| Crystal | System | Method | Remark | Result |
|---|---|---|---|---|
| SiF2 on hydroxylated α-quartz SiO2(0001) with 9.7 geminal (Q2) silanols per nm² | intact molecule, surface coverage 0.70 nm^-2 | r2SCAN+rVV10 | - | net Bader charge on the adsorbate -0.01 e; vacuum level shift on adsorption 0.34 eV |
| NiCp2 adsorbed on hydroxylated α-Al2O3(0001), with 15.3 bridging OH per nm² | intact molecule, surface coverage 0.73 nm^-2 | r2SCAN+rVV10 | - | net Bader charge on the adsorbate -0.01 e; vacuum level shift on adsorption 0.10 eV; magnitude of the adsorbate's Hirshfeld spin moment 1.99 μB |
| GeH4 on p(2×1)-O/Mo(110), 0.5 ML O in threefold hollows | intact molecule, surface coverage 0.89 nm^-2 | r2SCAN+rVV10 | at best metastable, as a reacted form is lower in r2SCAN+rVV10 | net Bader charge on the adsorbate 0.04 e; work function change on adsorption -0.56 eV |
| SiH4 adsorbed on fluorinated anatase TiO2(001), with 4.7 terminal F per nm² | coverage 0.78 per nm², intact | r2SCAN+rVV10 | the real surface's reconstruction is left out | net Bader charge on the adsorbate 0.02 e; vacuum level shift on adsorption -0.11 eV |
| CHCCHCHC/Ru(10-11) | - | rev-vdW-DF2 | - | net Bader charge on the adsorbate -1.10 e; work function change on adsorption (one adsorbate per 0.93 nm²) -0.64 eV; highest harmonic wavenumber of the adsorbate 3056 cm-1 |
| Hf(NH3)CpCl2 adsorbed on Hf/N-terminated HfN(100) | - | rev-vdW-DF2 | the program warned about an electronic state; some starts fell apart, so it may be short-lived | net Bader charge on the adsorbate -0.50 e; work function change on adsorption (one adsorbate per 1.03 nm²) -0.07 eV; highest harmonic wavenumber of the adsorbate 3388 cm-1 |
| SiH2I on Co/Si-terminated CoSi2(110) | - | rev-vdW-DF2 | - | net Bader charge on the adsorbate 0.05 e; work function change on adsorption (one adsorbate per 1.21 nm²) -0.08 eV; highest harmonic wavenumber of the adsorbate 2108 cm-1 |
| SiH2Cl2 on GaN(0001) with the top Ga atoms 75% OH- and 25% H2O-covered | intact molecule, surface coverage 0.95 nm^-2 | r2SCAN+rVV10 | the slab has an unscreened polarization field; the surface is metastable, as it has a lower form; at best metastable, as a reacted form is lower in r2SCAN+rVV10; a bond of the surface opens | net Bader charge on the adsorbate 0.08 e; vacuum level shift on adsorption 1.07 eV |
| Cp adsorbed on Rh(111) precovered with 7.9 CO per nm² | 1.01 nm² cell | rev-vdW-DF2 | - | net Bader charge on the adsorbate 0.18 e; work function change on adsorption -0.74 eV; highest harmonic wavenumber of the adsorbate 3149 cm-1 |
| CHNH2 adsorbed on Pt(111) | - | rev-vdW-DF2 | - | net Bader charge on the adsorbate 0.09 e; work function change on adsorption (one adsorbate per 1.29 nm²) -0.85 eV; highest harmonic wavenumber of the adsorbate 3385 cm-1 |
| CH3CCH3 on (131)-oriented C54 TiSi2 with a mixed Si/Ti terminating layer (crystal axes chosen so that a < b < c) | - | rev-vdW-DF2 | - | net Bader charge on the adsorbate -1.13 e; work function change on adsorption (one adsorbate per 1.11 nm²) -0.53 eV; highest harmonic wavenumber of the adsorbate 2966 cm-1 |
| Mo(NMe2)4 adsorbed on TiN(111), with a full layer of O in the places of the next N, and H on one O in three | intact molecule, surface coverage 1.08 nm^-2 | r2SCAN+rVV10 | an idealized termination; at best metastable, as a reacted form is lower in r2SCAN+rVV10 | net Bader charge on the adsorbate 0.17 e; work function change on adsorption -0.97 eV |
| CNH2* on Si-terminated TaSi2(10-12) | - | rev-vdW-DF2 | the surface itself rearranges | net Bader charge on the adsorbate -1.27 e; work function change on adsorption (one adsorbate per 1.53 nm²) -0.40 eV; highest harmonic wavenumber of the adsorbate 3409 cm-1 |
| aniline adsorbed on Si(111), with one Cl on each top Si atom | intact molecule, surface coverage 0.87 nm^-2 | r2SCAN+rVV10 | - | net Bader charge on the adsorbate 0.03 e; vacuum level shift on adsorption 0.27 eV |
| SiH2N(C(CH3)(NCH(CH3)2))(CH(CH3)2) surface species on (111)-oriented, Ni/Si-terminated NiSi | - | rev-vdW-DF2 | - | net Bader charge on the adsorbate -0.13 e; work function change on adsorption (one adsorbate per 1.54 nm²) -1.19 eV; highest harmonic wavenumber of the adsorbate 3122 cm-1 |
| Ir(hfac)(CO) adsorbed on Ir(111) | hfac: hexafluoroacetylacetonate | rev-vdW-DF2 | - | net Bader charge on the adsorbate -0.54 e; work function change on adsorption (one adsorbate per 1.61 nm²) 0.09 eV; highest harmonic wavenumber of the adsorbate 2989 cm-1 |
| Zr(CH3NCH2)(N(CH3)2) adsorbed on Si-terminated ZrSi2(021) (axes c < a < b) | - | rev-vdW-DF2 | - | net Bader charge on the adsorbate -0.02 e; work function change on adsorption (one adsorbate per 0.92 nm²) -1.38 eV; highest harmonic wavenumber of the adsorbate 3001 cm-1 |
| atomic H adsorbed on Al-terminated θ-CuAl2(001) precovered with 10.9 N per nm² | A = 1.46 nm² | rev-vdW-DF2 | the surface itself rearranges; may include a further rebuilding of the surface | net Bader charge on the adsorbate -0.73 e; work function change on adsorption 0.01 eV; highest harmonic wavenumber of the adsorbate 1314 cm-1 |
| B2H6/InP(110) adsorption system with a bare substrate | intact molecule, surface coverage 0.68 nm^-2 | r2SCAN+rVV10 | - | net Bader charge on the adsorbate -0.02 e; vacuum level shift on adsorption -0.17 eV |
| CH3C(C)NC on Al/Co-terminated CoAl(110) | - | rev-vdW-DF2 | the program warned about an electronic state | net Bader charge on the adsorbate -1.68 e; work function change on adsorption (one adsorbate per 0.91 nm²) -0.19 eV; highest harmonic wavenumber of the adsorbate 3039 cm-1 |
| acetylacetone (enol) adsorbed on bare monoclinic ZrO2(-111) | intact molecule, surface coverage 0.75 nm^-2 | r2SCAN+rVV10 | at best metastable, as a reacted form is lower in r2SCAN+rVV10 | net Bader charge on the adsorbate -0.11 e; vacuum level shift on adsorption -0.21 eV |
| 2,2,6,6-tetramethyl-3,5-heptanedione (enol) adsorbed on Si0.5Ge0.5(100)-(2×1), with one H on each dimer atom | intact molecule, surface coverage 0.41 nm^-2 | r2SCAN+rVV10 | one random arrangement of the alloy; at best metastable, as a reacted form is lower in r2SCAN+rVV10 | net Bader charge on the adsorbate -0.02 e; vacuum level shift on adsorption -0.19 eV |
| cyclo[C(CH2CH3)CH2CH2CH2CH2]/δ-Ni2Si(100), Ni-terminated (axes b < a < c) | - | rev-vdW-DF2 | - | net Bader charge on the adsorbate -0.06 e; work function change on adsorption (one adsorbate per 1.05 nm²) -1.07 eV; highest harmonic wavenumber of the adsorbate 3024 cm-1 |
| Al(CH3)2Cl/TiC(100) (clean surface) | intact molecule, surface coverage 0.82 nm^-2 | r2SCAN+rVV10 | - | net Bader charge on the adsorbate 0.03 e; work function change on adsorption 0.29 eV |
| CH3C/Ni(111) | - | rev-vdW-DF2 | - | net Bader charge on the adsorbate -0.28 e; work function change on adsorption (one adsorbate per 0.85 nm²) -0.53 eV; highest harmonic wavenumber of the adsorbate 2979 cm-1 |
| H2O/GaAs(110) adsorption system with a bare substrate | intact molecule, surface coverage 0.74 nm^-2 | r2SCAN+rVV10 | - | net Bader charge on the adsorbate 0.00 e; vacuum level shift on adsorption -0.11 eV |
| Ta((CH3)3CN)N adsorbed on N-terminated ε-TaN(10-11) | - | rev-vdW-DF2 | - | net Bader charge on the adsorbate -0.52 e; work function change on adsorption (one adsorbate per 1.12 nm²) -0.91 eV; highest harmonic wavenumber of the adsorbate 3026 cm-1 |
| Hf(NEtMe)4 adsorbed on bare AlN(10-10) | intact molecule, surface coverage 0.59 nm^-2 | r2SCAN+rVV10 | partly dissociated, with a bond stretched by over 18%; at best metastable, as a reacted form is lower in r2SCAN+rVV10 | net Bader charge on the adsorbate -0.46 e; vacuum level shift on adsorption -0.94 eV |
| atomic O adsorbed on hydroxylated monoclinic HfO2(-111), with 2.3 terminal OH, 2.3 bridging OH and 2.3 H2O per nm² | θ = 0.76 nm⁻² | r2SCAN+rVV10 | - | net Bader charge on the adsorbate -0.64 e; vacuum level shift on adsorption 0.04 eV; magnitude of the adsorbate's Hirshfeld spin moment 0.00 μB |
| HfF4 precursor or reactant on an unpassivated β-Mo2N(001) surface | intact molecule, surface coverage 0.69 nm^-2 | r2SCAN+rVV10 | the surface is metastable, as it has a lower form | net Bader charge on the adsorbate -0.85 e; work function change on adsorption 0.05 eV |
| SiH(NMe2)3 adsorbed on bare W(110) | coverage 0.88 per nm², intact | r2SCAN+rVV10 | at best metastable, as a reacted form is lower in r2SCAN+rVV10 | net Bader charge on the adsorbate -0.52 e; work function change on adsorption -1.58 eV |
| CF4 adsorbed on bare MgO(100) | coverage 0.71 per nm², intact | r2SCAN+rVV10 | - | net Bader charge on the adsorbate -0.05 e; vacuum level shift on adsorption -0.10 eV |